Simulation summary

compound & system & theory & remark & result \\
\hline
Mo(110) (clean surface) & Cl atom (bonded to Al, and to Mo of the surface) of intact adsorbed AlMe2Cl, adsorbate coverage of 0.89 per nm² & r2SCAN ΔSCF on r2SCAN+rVV10 geometries & not checked against measurements; at best metastable, as a reacted form is lower & core-level Cl 2p3/2 binding-energy shift (relative to Cl bonded to Al in gaseous AlMe2Cl, after adding the adsorbate-free surface's work function) -1.70 eV; initial-state part of the Cl 2p3/2 shift (relative to Cl bonded to Al in gaseous AlMe2Cl, after adding the adsorbate-free surface's work function) 1.31 eV; final-state (screening) part of the Cl 2p3/2 shift (relative to Cl bonded to Al in gaseous AlMe2Cl, after adding the adsorbate-free surface's work function) -3.01 eV \\
H-terminated Si(100)-(2×1) (one H per dimer atom) & Cl atom (bonded to Al; one of 3 alike) of intact adsorbed AlCl3, adsorbate coverage of 0.85 per nm² & PBEsol ΔSCF on r2SCAN+rVV10 geometries & not checked against measurements & Cl 2p3/2 binding energy minus that of Cl bonded to Al in gaseous AlCl$_{3}$ -2.55 eV \\
W(110) (clean surface) & Cl atom (in Cl3Hf; bonded to Hf) of the adsorbed product of the step HfCl4 → HfCl3* + Cl*, adsorbate coverage of 0.88 per nm² & RPBE ΔSCF on r2SCAN+rVV10 geometries & not checked against measurements; the product may have lower forms; a charge-transfer final state, so the main line may lie higher & ΔBE(Cl 2p3/2) vs. Cl bonded to Hf in HfCl$_{4}$(g) (adsorbate-free surface work function Φ added) -2.53 eV \\
bare RuAl(110) & Cl atom (in Cl4Ta; bonded to Ta, and to 2 Ru of the surface) of reacted TaCl5 (split into Cl4Ta (on Al and Ru) and Cl (on Al and Ru)), coverage 1.00 per nm² & PBEsol ΔSCF on r2SCAN+rVV10 geometries & not checked against measurements; other products may be lower & Cl 2p3/2 core-electron binding energy (CEBE) shift, with the work function of the surface without adsorbate added, vs. the mean CEBE of the inequivalent Cl atoms attached to Ta in an isolated TaCl$_{5}$ molecule -2.33 eV \\
bare amorphous InGaZnO$_{4}$ substrate & Cl atom (bonded to Hf, and to In of the surface) of intact adsorbed HfCl4, adsorbate coverage of 0.86 per nm² & PBEsol ΔSCF on r2SCAN+rVV10 geometries & not checked against measurements; one small patch, and a learned potential made the glass & Cl 2p3/2 binding energy minus that of Cl bonded to Hf in gaseous HfCl$_{4}$ -1.38 eV \\
hydroxylated α-Al$_{2}$O$_{3}$(0001) surface with 15.3 bridging OH groups per nm² & Cl atom (in CH3AlCl; bonded to Al; accepting an H bond from O) of the adsorbed product of the step O-H* + AlMe2Cl → O-AlMeCl* + CH4, adsorbate coverage of 0.73 per nm² & r2SCAN ΔSCF on r2SCAN+rVV10 geometries & not checked against measurements; the product may have lower forms & core-level Cl 2p3/2 binding-energy shift (relative to Cl bonded to Al in gaseous AlMe2Cl) -3.33 eV; initial-state part of the Cl 2p3/2 shift (relative to Cl bonded to Al in gaseous AlMe2Cl) -2.24 eV; final-state (screening) part of the Cl 2p3/2 shift (relative to Cl bonded to Al in gaseous AlMe2Cl) -1.09 eV \\
amorphous SiO$_{2}$ surface at a coverage of 4.1 Si-CH$_{3}$ groups per nm² & Cl atom (bonded to Hf; Cl-Hf 2.32 Å; one of 2 alike) of intact adsorbed HfCl4, adsorbate coverage of 0.69 per nm² & r2SCAN ΔSCF on r2SCAN+rVV10 geometries & not checked against measurements; one small patch, and a learned potential made the glass; at best metastable, as a reacted form is lower & Cl 2p3/2 binding energy minus that of Cl bonded to Hf in gaseous HfCl$_{4}$ -2.46 eV; Cl 2p3/2 initial-state shift vs. Hf-bound Cl in HfCl$_{4}$(g) -1.74 eV; electronic relaxation part of the chlorine 2p3/2 XPS shift, referenced to Cl attached to Hf in HfCl$_{4}$ vapour -0.72 eV \\
Rh(111) (clean surface) & Cl atom (in Cl3Si; bonded to Si, and to Rh of the surface; one of 2 alike) of reacted SiCl4 (split into Cl3Si (on Rh) and Cl (on Rh)), adsorbate coverage of 1.01 per nm² & r2SCAN ΔSCF on r2SCAN+rVV10 geometries & not checked against measurements; other products may be lower & ΔBE(Cl 2p3/2) vs. Cl bonded to Si in SiCl$_{4}$(g) (adsorbate-free surface work function Φ added) -2.49 eV; Cl 2p3/2 initial-state shift vs. Si-bound Cl in SiCl$_{4}$(g), adsorbate-free surface work function added 0.44 eV; Cl 2p3/2 core-level shift minus its initial-state part, both relative to Cl bonded to Si in gas-phase SiCl$_{4}$ and with the adsorbate-free surface work function added -2.93 eV \\
GaN(0001), with OH on three in four of the top Ga atoms and H2O on the rest & Cl atom (in Cl3Hf; bonded to Hf; accepting an H bond from O; one of 3 alike) of the adsorbed product of the step O-H* + HfCl4 → O-HfCl3* + HCl, coverage 0.95 per nm² & PBEsol ΔSCF on r2SCAN+rVV10 geometries & not checked against measurements; the slab has an unscreened polarization field; the surface is metastable, as it has a lower form; the product may have lower forms & Cl 2p3/2 binding energy minus that of Cl bonded to Hf in gaseous HfCl$_{4}$ -2.74 eV \\
Ru(0001), with a quarter layer of O in hcp hollows (2×2) & Cl atom (bonded to Mo, and to 2 Ru of the surface) of intact adsorbed MoCl5, coverage 0.99 per nm² & RPBE ΔSCF on r2SCAN+rVV10 geometries & not checked against measurements; at best metastable, as a reacted form is lower & ΔBE(Cl 2p3/2) vs. Cl bonded to H in HCl(g) (adsorbate-free surface work function Φ added) -3.60 eV \\
clean (110) surface of NiAl & Cl atom (bonded to Ta, and to Al of the surface; one of 4 alike) of intact adsorbed TaCl5, adsorbate coverage of 1.08 per nm² & PBEsol ΔSCF on r2SCAN+rVV10 geometries & not checked against measurements & Cl 2p3/2 binding energy plus the adsorbate-free surface's work function, minus the 2p3/2 binding energy of Cl bonded to Ta in gaseous TaCl$_{5}$ at 2.32 Å from its heavy neighbor -1.80 eV \\
Ir(111), with a quarter layer of O in fcc hollows (2×2) & Cl atom (in Cl3Si; bonded to Si, and to Ir of the surface) of reacted Si2Cl6 (split into Cl2Si (on Ir and O), Cl3OSi (with O from the slab, on Ir) and Cl (on Ir)), coverage 0.98 per nm² & r2SCAN ΔSCF on r2SCAN+rVV10 geometries & not checked against measurements; other products may be lower & ΔBE(Cl 2p3/2) vs. Cl bonded to Si in Si$_{2}$Cl$_{6}$(g) (adsorbate-free surface work function Φ added) -1.16 eV; Cl 2p3/2 initial-state shift vs. Si-bound Cl in Si$_{2}$Cl$_{6}$(g), adsorbate-free surface work function added 1.04 eV; Cl 2p3/2 core-level shift minus its initial-state part, both relative to Cl bonded to Si in gas-phase Si$_{2}$Cl$_{6}$ and with the adsorbate-free surface work function added -2.20 eV \\
clean (100) surface of TiN & Cl atom (bonded to Hf, and to Ti of the surface; one of 4 alike) of intact adsorbed HfCl4, adsorbate coverage of 0.86 per nm² & r2SCAN ΔSCF on r2SCAN+rVV10 geometries & not checked against measurements & ΔBE(Cl 2p3/2) vs. Cl bonded to Hf in HfCl$_{4}$(g) (adsorbate-free surface work function Φ added) -3.74 eV; Cl 2p3/2 initial-state shift vs. Hf-bound Cl in HfCl$_{4}$(g), adsorbate-free surface work function added -1.53 eV; Cl 2p3/2 core-level shift minus its initial-state part, both relative to Cl bonded to Hf in gas-phase HfCl$_{4}$ and with the adsorbate-free surface work function added -2.21 eV \\
bare NiSi(010), in the setting Pnma, whose b is the shortest axis & Cl atom (in Cl4Si2; bonded to Si, and to Si of the surface) of reacted Si2Cl6 (split into Cl4Si2 (on Ni and Si) and 2 × Cl (on Si)), coverage 0.89 per nm² & PBEsol ΔSCF on r2SCAN+rVV10 geometries & not checked against measurements; the thin slab distorts; the surface is metastable, as it has a lower form; other products may be lower & ΔBE(Cl 2p3/2) vs. Cl bonded to Si in Si$_{2}$Cl$_{6}$(g) (adsorbate-free surface work function Φ added) -2.19 eV \\
clean (0001) surface of β-Si$_{3}$N$_{4}$ & Cl atom (bonded to Si, and to Si of the surface; Cl-Si 2.28 Å, Cl-surface Si 2.28 Å) of intact adsorbed SiCl4, adsorbate coverage of 0.67 per nm² & PBEsol ΔSCF on r2SCAN+rVV10 geometries & not checked against measurements; the surface is metastable, as it has a lower form; at best metastable, as a reacted form is lower & Cl 2p3/2 binding energy minus that of Cl bonded to Si in gaseous SiCl$_{4}$ -0.61 eV \\
Cu(111) (clean surface) & Cl atom (in Cl5Si2; bonded to Si; Cl-Si 2.12 Å; one of 3 alike) of reacted Si2Cl6 (split into Cl5Si2 (on Cu) and Cl (on Cu)), adsorbate coverage of 1.14 per nm² & r2SCAN ΔSCF on r2SCAN+rVV10 geometries & not checked against measurements; other products may be lower & ΔBE(Cl 2p3/2) vs. Cl bonded to Si in Si$_{2}$Cl$_{6}$(g) (adsorbate-free surface work function Φ added) -2.68 eV; Cl 2p3/2 initial-state shift vs. Si-bound Cl in Si$_{2}$Cl$_{6}$(g), adsorbate-free surface work function added -0.25 eV; Cl 2p3/2 core-level shift minus its initial-state part, both relative to Cl bonded to Si in gas-phase Si$_{2}$Cl$_{6}$ and with the adsorbate-free surface work function added -2.43 eV \\
pristine monoclinic ZrO$_{2}$($\bar{1}$11) & Cl atom (in Cl3Si; bonded to Si) of reacted SiCl4 (split into Cl3Si (on O and Zr) and Cl (on Zr)), adsorbate coverage of 0.75 per nm² & PBEsol ΔSCF on r2SCAN+rVV10 geometries & not checked against measurements; other products may be lower & Cl 2p3/2 binding energy minus that of Cl bonded to Si in gaseous SiCl$_{4}$ -1.08 eV \\
adsorbate-free CoSi$_{2}$(111) cut to expose an intact Si-Co-Si sandwich layer & Cl atom (bonded to In, and to Si of the surface; one of 2 alike) of intact adsorbed InCl3, adsorbate coverage of 0.91 per nm² & RPBE ΔSCF on r2SCAN+rVV10 geometries & not checked against measurements; at best metastable, as a reacted form is lower & ΔBE(Cl 2p3/2) vs. Cl bonded to In in InCl$_{3}$(g) (adsorbate-free surface work function Φ added) -2.16 eV \\
hydroxylated m-HfO$_{2}$($\bar{1}$11) with terminal and bridging OH coverages of 2.3 and 2.3 nm⁻² & Cl atom (in Cl3Zr; bonded to Zr, and to Hf of the surface; Cl-Zr 2.61 Å, Cl-surface Hf 2.71 Å) of the adsorbed product of the step O-H* + ZrCl4 → O-ZrCl3* + HCl, adsorbate coverage of 0.76 per nm² & PBEsol ΔSCF on r2SCAN+rVV10 geometries & not checked against measurements; the product may have lower forms & Cl 2p3/2 binding energy minus that of Cl bonded to Zr in gaseous ZrCl$_{4}$ -2.49 eV \\
Al(111) (clean surface) & Cl atom (bonded to Si, and to Al of the surface; one of 2 alike) of intact adsorbed SiH2Cl2, adsorbate coverage of 0.91 per nm² & r2SCAN ΔSCF on r2SCAN+rVV10 geometries & not checked against measurements; partly dissociated, with a bond stretched by over 18%; at best metastable, as a reacted form is lower & ΔBE(Cl 2p3/2) vs. Cl bonded to Si in SiH$_{2}$Cl$_{2}$(g) (adsorbate-free surface work function Φ added) -3.54 eV; Cl 2p3/2 initial-state shift vs. Si-bound Cl in SiH$_{2}$Cl$_{2}$(g), adsorbate-free surface work function added -0.54 eV; Cl 2p3/2 core-level shift minus its initial-state part, both relative to Cl bonded to Si in gas-phase SiH$_{2}$Cl$_{2}$ and with the adsorbate-free surface work function added -3.00 eV \\
Co(0001) (clean surface) & Cl atom (bonded to Mo, and to 3 Co of the surface; one of 2 alike) of intact adsorbed MoCl5, adsorbate coverage of 1.19 per nm² & r2SCAN ΔSCF on r2SCAN+rVV10 geometries & not checked against measurements; at best metastable, as a reacted form is lower & ΔBE(Cl 2p3/2) vs. Cl bonded to H in HCl(g) (adsorbate-free surface work function Φ added) -3.33 eV; Cl 2p3/2 initial-state shift vs. H-bound Cl in HCl(g), adsorbate-free surface work function added 1.10 eV; Cl 2p3/2 core-level shift minus its initial-state part, both relative to Cl bonded to H in gas-phase HCl and with the adsorbate-free surface work function added -4.43 eV \\
clean (001)-oriented C54 TiSi$_{2}$ surface & Cl atom (bonded to Zr, and to Ti of the surface; Cl-Zr 2.51 Å, Cl-surface Ti 2.45 Å; one of 2 alike) of intact adsorbed ZrCl4, adsorbate coverage of 0.64 per nm² & r2SCAN ΔSCF on r2SCAN+rVV10 geometries & not checked against measurements; the thin slab distorts; the surface is metastable, as it has a lower form; partly dissociated, with a bond stretched by over 18% & ΔBE(Cl 2p3/2) vs. Cl bonded to Zr in ZrCl$_{4}$(g) (adsorbate-free surface work function Φ added) -3.03 eV; Cl 2p3/2 initial-state shift vs. Zr-bound Cl in ZrCl$_{4}$(g), adsorbate-free surface work function added -0.76 eV; Cl 2p3/2 core-level shift minus its initial-state part, both relative to Cl bonded to Zr in gas-phase ZrCl$_{4}$ and with the adsorbate-free surface work function added -2.27 eV \\